Crystal  Symmetry  System  Functional  Result
Cu₄MnSi₂S₇  P1  neutral V_{S} (site 4 of 4), cell size N_atoms = 28  AM05  total spin moment per cell 9.998 μB; maximum spin magnetic moment on a single atom 4.202 μB
Hf₄Ir₃RhAs₄  P4̄3m  -  r2SCAN  Debye temperature (elastic) 285.5 K
Ag₂CuPS₄  Aem2  -  PBEsol  electron effective mass 0.19 m_0
ordered Mg₀.₂Zn₀.₈Se  I4̄  neutral Seᵢ, relative to the pure elements, supercell of 30 atoms  r2SCAN+D3(BJ)  formation energy E_f 1.98 eV
ZnSnPSb  I212121  Se substituting for P, 1 in 8  optPBE-vdW  ΔE_sub -0.24 eV
La3Ni2N3P2  I4/mmm  neutral N vacancy (next to 1 P), 50-atom cell  r2SCAN  DOS near EF (about ±0.4 eV) 0.283 states/eV per atom
Cu₂MnZrS₄  Fmm2  -  r2SCAN  maximum spin magnetic moment on a single atom 4.185 μB
LiCrSe₂  -  slab cut parallel to the (112̄0) plane, parent-cubic {110} orientation, with a thickness of about 7 Å  WC  net magnetization 0.75 Bohr magnetons per atom